First-principles data

ordered FeSe₀.₅S₀.₅ (space group P4mm, No. 99) was studied in r2SCAN+rVV10 shifted to the HSE06 gap, where its calculated onset above band gap equals 0.13 eV, its onset of direct absorption at 10 per μm equals 2.90 eV, its direct absorption at 589 nm equals 0.00 per μm and its efficiency of an ideal solar cell 0.5 μm thick by direct absorption equals 17.6 %.